First-principles data

Crystal & Case & Functional & Remark & Impurity segregation energy with respect to the substitutional position in bulk Ru (negative = attractive) [eV] \\
\hline
Cr at the Σ13 symmetric tilt grain boundary of hcp Ru with boundary plane (31$\bar{4}$0) and tilt axis [0001] & solute on the Ru site 0.7 Å away from the interface plane, boundary area of 0.83 nm² per solute atom & r2SCAN & this method missed its lab check & -0.25 \\